HISS predicts that a Si dangling bond (backed by two C and one N) with added NH2 near the interface of nitrided SiO2 on 4H-SiC(11-20) (0.7 Å into the 4H-SiC from interface 2) (remark: one site in one model; the site was built around H, so may be tight; a lower structure may be missing; its depth differs with its charge; not checked against measurements) has an Eb (positive if bound) relative to an isolated NH₂ radical at fixed charge 0 of 4.37 eV, a binding energy (positive if bound) relative to a free NH2 radical (Fermi level at the VBM of 4H-SiC) of 2.71 eV, a binding energy (positive if bound) relative to a free NH2 radical (Fermi level at mid-gap of 4H-SiC) of 4.37 eV and a binding energy (positive if bound) relative to a free NH2 radical (Fermi level at the CBM of 4H-SiC) of 3.93 eV.